DFT results

## CaPt6B2 (P6/mmm), at 3 GPa
HSE06 results
average DOS within approximately ±0.2 eV of the Fermi level: 0.239 states/eV per atom

## BaAs (P63/mmc)
PBEsol results
average DOS within approximately ±0.2 eV of the Fermi level: 0.679 states/eV per atom
average band velocity magnitude at E_F: 3.255 10⁵ m/s

## CeCoSi (P4/nmm), +1.5% uniaxial strain along [001]
LDA results
average DOS within approximately ±0.2 eV of the Fermi level: 2.392 states/eV per atom
spin polarization P close to the Fermi level: 56.70 %
largest atomic spin magnetic moment: 0.511 μB

## GeSn6C (R3m), 8 GPa
PBEsol results
average DOS within approximately ±0.2 eV of the Fermi level: 0.343 states/eV per atom

## Re3Ge (I4/mmm)
optB88-vdW results
average DOS within approximately ±0.2 eV of the Fermi level: 1.144 states/eV per atom
average band velocity magnitude at E_F: 4.017 10⁵ m/s

## BiTiO3 (P6_3/mmc), in the GdTiO3 lattice
MS-PBEl results
average DOS within approximately ±0.2 eV of the Fermi level: 0.326 states/eV per atom

## CoPd5Si3 (I-4m2)
r²SCAN results
average DOS within approximately ±0.2 eV of the Fermi level: 0.337 states/eV per atom
Hill shear modulus: 56.45 GPa
isotropic Young's modulus in the Voigt–Reuss–Hill (VRH) scheme: 153.4 GPa
elastic stiffness c11: 260.5 GPa
elastic stiffness c12: 156.2 GPa
elastic stiffness c13: 124.7 GPa

## VTiSi4 (F222)
r²SCAN results
average DOS within approximately ±0.2 eV of the Fermi level: 0.316 states/eV per atom

## Sc3VO6 (R3)
PBEsol results
average DOS within approximately ±0.2 eV of the Fermi level: 0.574 states/eV per atom
spin polarization P close to the Fermi level: 100 %
largest atomic spin magnetic moment: 1.694 μB

## Ti3Al7 (C2/m), -1.2% biaxial strain parallel to (001)
PBEsol results
average DOS within approximately ±0.2 eV of the Fermi level: 0.477 states/eV per atom
ΔE vs. the undeformed cell: 3.986 meV atom⁻¹
average in-plane normal stress (+ tensile, − compressive): -3.077 GPa

## Mn8Ge (I4/mmm), (001) biaxial strain, ε_∥ = +1.6%, ε_⊥ = 0
HSE06 results
average DOS within approximately ±0.2 eV of the Fermi level: 0.506 states/eV per atom
ΔE vs. the undeformed cell: 10.03 meV atom⁻¹
average in-plane normal stress (+ tensile, − compressive): 9.044 GPa

## Ni5PdIn2 (I4/mmm)
r²SCAN-L results
average DOS within approximately ±0.2 eV of the Fermi level: 0.818 states/eV per atom
spin polarization P close to the Fermi level: -62.27 %
largest atomic spin magnetic moment: 0.347 μB

## RuPtAl2 (P4/mmm)
vdW-DF results
average DOS within approximately ±0.2 eV of the Fermi level: 0.204 states/eV per atom
average band velocity magnitude at E_F: 6.768 10⁵ m/s

## NiAgAl4 (P4/mmm)
MN15-L results
average DOS within approximately ±0.2 eV of the Fermi level: 0.355 states/eV per atom

## PdIn2F5 (P4/mmm)
AM05 results
average DOS within approximately ±0.2 eV of the Fermi level: 0.068 states/eV per atom

## CuPtNi2Al2 (Amm2)
SCAN+rVV10 results
average DOS within approximately ±0.2 eV of the Fermi level: 0.403 states/eV per atom

## Ti4CrN5 (R-3m)
PBEsol results
average DOS within approximately ±0.2 eV of the Fermi level: 0.408 states/eV per atom
spin polarization P close to the Fermi level: -3.13 %
largest atomic spin magnetic moment: 1.857 μB

## NaCdSi (P4/nmm)
LDA results
average DOS within approximately ±0.2 eV of the Fermi level: 0.370 states/eV per atom

## ordered Mn2Ga0.5Al0.5N (P-6m2), in the Ti4GaAlN2 lattice
optPBE-vdW results
average DOS within approximately ±0.2 eV of the Fermi level: 0.852 states/eV per atom
spin polarization P close to the Fermi level: -5.01 %
largest atomic spin magnetic moment: 2.674 μB

## UCu2Ge2 (I4/mmm)
LDA results
average DOS within approximately ±0.2 eV of the Fermi level: 1.592 states/eV per atom
spin polarization P close to the Fermi level: 78.47 %
largest atomic spin magnetic moment: 2.070 μB
experiment: ordered moment = 1.6 μB (ThCr2Si2 type, for U)

## YZnAl (P6_3/mmc)
SG4 results
remark: doubtful: the average over energy may be far from the value at the Fermi level itself, and can even change the other way
average DOS within approximately ±0.2 eV of the Fermi level: 0.609 states/eV per atom

## W8Pt (I4/mmm)
r²SCAN+rVV10 results
average DOS within approximately ±0.2 eV of the Fermi level: 0.717 states/eV per atom

## AuAgBr5 (C2/m)
SG4 results
remark: doubtful: the cells may differ in a second way, such as a distortion that only some of them made, so their differences needn't come from the stated change
average DOS within approximately ±0.2 eV of the Fermi level: 0.381 states/eV per atom

## ordered Sn0.75Ge0.25 (I-42d), in the Sn3Pb lattice
HSE06 results
average DOS within approximately ±0.2 eV of the Fermi level: 0.486 states/eV per atom